Computed values

1. AgAlTe2 in I-42d: HSEsol, of the electrons alone, at long wavelengths optical anisotropy Δn 0.026, refractive index n 2.703